I4/mmm Bi2O2Se(112) on I41/a SrAu2O4(101); r2SCAN+rVV10 with HSE06 band edges; valence band lineup (film measured from the substrate): 1.21 eV
P-4m2 Si3Ge(110) [diamond structure (100)] on I-42d ZnSiAs2(100), fit 3; r2SCAN+rVV10 (remark: not checked against measurements); valence band lineup (film measured from the substrate): -0.07 eV; conduction band lineup (film measured from the substrate): -0.94 eV
Fm-3m CaS(100) on P21/c La2Si2O7(001); r2SCAN+rVV10 with HSE06 band edges; valence band lineup (film measured from the substrate): 2.04 eV; conduction band lineup (film measured from the substrate): -1.52 eV
cubic AlAs(110) covered by B3 BeTe(110); HSE06; valence band lineup (film measured from the substrate): 0.29 eV